First-principles data

HgPdCs₂Br₆ (#139), under uniaxial strain of -3% in the [100] direction | DD-PBE0 | calculated band gap 2.5 eV
AuNa₃Te₂ (#214), under uniaxial strain of +1.2% in the [111] direction | mBEEF | calculated band gap 2.7 eV
NiCN2 (Cmcm) | hybrid DFT (HSE06) | calculated band gap 3.2 eV
Ga₄In₃SbAs₆ (#8), (001) plane strained biaxially by -1% | optB88-vdW | calculated band gap 0.0 eV